Calculations on Fe2TiGa in Fm-3m with DFT-r2SCAN yield a reflectivity (450 nm) of 45 %, a reflectivity (550 nm) of 52 %, a reflectivity (633 nm) of 57 % and a reflectivity (650 nm) of 57 %.
With DFT-r2SCAN, we obtain for tetragonal Ba5Mg4Zn4 in I4/m a reflectivity (450 nm) of 55 %, a reflectivity (550 nm) of 55 %, a reflectivity (633 nm) of 62 % and a reflectivity (650 nm) of 63 %.
With DFT-r2SCAN, we obtain for hexagonal Ni3C in P6_322 a reflectivity (450 nm) of 45 %, a reflectivity (550 nm) of 43 %, a reflectivity (633 nm) of 46 % and a reflectivity (650 nm) of 48 %.
With DFT-r2SCAN, we obtain for Zr4N5 in I4/m a reflectivity (450 nm) of 34 %, a reflectivity (550 nm) of 27 %, a reflectivity (633 nm) of 19 % and a reflectivity (650 nm) of 18 %.
With DFT-r2SCAN, we obtain for Ca3Ni2Si4 in C2/m a reflectivity (450 nm) of 39 %, a reflectivity (550 nm) of 39 %, a reflectivity (633 nm) of 43 % and a reflectivity (650 nm) of 43 %.
With DFT-r2SCAN, we obtain for rhombohedral Ga12Al6Ge in R-3 a reflectivity (450 nm) of 77 %, a reflectivity (550 nm) of 81 %, a reflectivity (633 nm) of 83 % and a reflectivity (650 nm) of 83 %.
Calculations on hexagonal Cr4ZnGeC2 in P-6m2 with DFT-r2SCAN yield a reflectivity (450 nm) of 47 %, a reflectivity (550 nm) of 49 %, a reflectivity (633 nm) of 53 % and a reflectivity (650 nm) of 55 %.
Calculations on monoclinic Y3Se2S2 in C2/m with r²SCAN+rVV10 yield a reflectivity (450 nm) of 19 %, a reflectivity (550 nm) of 12 %, a reflectivity (633 nm) of 9 % and a reflectivity (650 nm) of 9 %.
Calculations on cubic TiNiCuGa in F-43m with DFT-r2SCAN yield a reflectivity (450 nm) of 43 %, a reflectivity (550 nm) of 43 %, a reflectivity (633 nm) of 41 % and a reflectivity (650 nm) of 42 %.
With DFT-r2SCAN, we obtain for tetragonal MgCu5Al2 in P4/mmm a reflectivity (450 nm) of 57 %, a reflectivity (550 nm) of 48 %, a reflectivity (633 nm) of 37 % and a reflectivity (650 nm) of 43 %.
With DFT-r2SCAN, we obtain for AgZn2Al6 in C2/c a reflectivity (450 nm) of 88 %, a reflectivity (550 nm) of 88 %, a reflectivity (633 nm) of 88 % and a reflectivity (650 nm) of 88 %.
With DFT-r2SCAN, we obtain for tetragonal Ta3PdCu in I4mm a reflectivity (450 nm) of 51 %, a reflectivity (550 nm) of 53 %, a reflectivity (633 nm) of 55 % and a reflectivity (650 nm) of 55 %.